[rev-vdW-DF2] HEtCp molecule adsorbed on the (111) surface of rhodium, EtCpH: 1-ethylcyclopentadiene: shortest C-Rh distance (adsorbate C, surface Rh) = 2.11 Å, r_max(C–C), adsorbate-internal bonds = 1.53 Å